Calculated properties

At the DFT-PBEsol level, MoPd<sub>3</sub> [P6<sub>3</sub>/mmc] shows a density of electronic states g(E) within roughly 0.2 eV on either side of the Fermi level of 0.895 states/eV per atom, a Voigt–Reuss–Hill shear modulus of 94.38 GPa, a Young's modulus E in the Hill approximation of 250.1 GPa, an elastic constant C<sub>11</sub> of 386.3 GPa, an elastic constant C<sub>12</sub> of 185.0 GPa and an elastic constant C<sub>13</sub> of 146.0 GPa. At the HSEsol level, Al3B2P3As2 [R3m] (+1.5% biaxial strain in the (0001) plane) (remark: without LO-TO splitting) shows a highest Γ-point phonon frequency of 765 1/cm. At the DFT-PBEsol level, LiHfCu<sub>4</sub> [F-43m] shows a mean atomic volume of 13.4 Å^3/atom. According to r2SCANh, Mg3BN3 [P4/mmm] (+2% uniaxial strain along [001], other dimensions held) has a calculated energy gap of 1.44 eV. According to BEEF-vdW, Ta<sub>3</sub>PtN [Pm-3m] (at the lattice parameters of V<sub>3</sub>PtN) has a calculated energy gap of 0.00 eV. According to PET-OMAD-S+D3(BJ) (machine-learned potential), Se<sub>5</sub>S<sub>3</sub> [P1] (remark: without LO-TO splitting) has a highest Γ-point phonon frequency of 403 1/cm. At the LAK level, ScAl<sub>5</sub>N<sub>6</sub> [P31m] shows a calculated smallest direct gap of 4.691 eV. At the DFT-HSE06 level, CrFeB<sub>2</sub> [Amm2] shows a calculated energy gap of 0.00 eV. According to DFT-HSE06, Cs2O8IBr [I-4m2] (+1.5% biaxial strain in the (001) plane, other dimensions held) has a calculated energy gap of 4.64 eV. According to WC, Nd2AuZnSi2 [P-6m2] (at 2 GPa) has a magnetization M of 1.23 μ_B/atom. When unstrained Mg (P63/mmc) is measured, the resistivity is 4.5 μΩ cm (298 K, 99.8% Mg). According to DFT-PBEsol, hcp Mg [P6<sub>3</sub>/mmc] (under uniaxial strain of -1.2% in the [11-20] direction) has an electrical resistivity at 300 K of 3.8 μΩ-cm. At the DFT (LDA) level, CsBi2F7 [Cmmm] (at 7.5 GPa) shows a calculated smallest direct gap of 3.743 eV. According to DFT-PBEsol, ZnIn3BiTe4 [P1] has a ΔH<sub>f</sub> of -0.23 eV per atom. According to DFT-HSE06, RuCuGa<sub>2</sub> [P4/mmm] (remark: doubtful) has a mean magnitude of the group velocity on the Fermi surface of 8.875 10⁵ m/s. According to DFT-r2SCAN, In<sub>2</sub>GaN<sub>3</sub> [I-4m2] (remark: without LO-TO splitting) has a highest Γ-point phonon frequency of 626 1/cm. At the DFT-PBEsol level, B2NP [P-4m2] (at 2 GPa) shows a mean atomic volume of 8.5 Å^3/atom. At the vdW-DF3-opt1 level, trigonal Ta2NbMoP4 [P3m1] shows a density of electronic states g(E) within roughly 0.2 eV on either side of the Fermi level of 0.321 states/eV per atom. According to PET-OMat-S (machine-learned potential), Ti<sub>4</sub>MoWAl<sub>6</sub> [C2/m] (under uniaxial strain of +0.8% in the [010] direction) has an elastic strain energy of 0.416 meV per atom and a tension-positive uniaxial stress of 1.082 GPa. According to MACE-MPA-0 (machine-learned potential), Mn<sub>2</sub>WSi [Ama2] has a v<sub>t</sub> (polycrystal) of 3.193 km/s and a Θ<sub>D</sub> (elastic) of 456.3 K. According to DFT-r2SCAN, Sc<sub>2</sub>RhZn [P4/mmm] has a density of electronic states g(E) within roughly 0.2 eV on either side of the Fermi level of 0.538 states/eV per atom, a free-carrier plasma energy in the c direction of 5.090 eV, a ρ × λ (directional average) of 11.52 10⁻¹⁶ Ω m², a (ρλ)_ab of 11.49 10⁻¹⁶ Ω m² and a ρ<sub>0λ</sub> along c of 11.57 10⁻¹⁶ Ω m². According to DFT-PBEsol, Hf<sub>2</sub>Nb<sub>2</sub>In [I4/mmm] has an elastic constant C<sub>33</sub> of 159.7 GPa, an elastic constant C<sub>44</sub> of 66.27 GPa, a ħω_p (directional average) of 4.720 eV, a basal-plane Drude plasma energy ħω_p of 5.559 eV, a free-carrier plasma energy in the c direction of 2.243 eV and a ρ × λ (directional average) of 10.51 10⁻¹⁶ Ω m². At the DFT-r2SCAN level, ScIn<sub>2</sub>Ga<sub>2</sub>N<sub>5</sub> [Imm2] shows a hole effective mass (harmonic mean over directions) of 0.621 m0. According to DFT-PBEsol, Mn<sub>3</sub>Pt [Pm-3m] (biaxially strained by +1% in the (110) plane) (remark: doubtful) has a mean atomic volume of 12.0 Å^3/atom. According to DFT (LDA), W<sub>3</sub>Si<sub>4</sub> [I4/mmm] (shear strain of +1.12% between the [110] and [001] directions) has a density of electronic states g(E) within roughly 0.2 eV on either side of the Fermi level of 0.171 states/eV per atom.